Calculated properties

LDA predicts that lead bismuth telluride (Pb$_{2}$Bi$_{2}$Te$_{5}$) (space group P$\bar{3}$m1, #164) has a formation energy from the elements of -0.23 eV per atom. When it is measured, the formation enthalpy is -225 kJ/mol.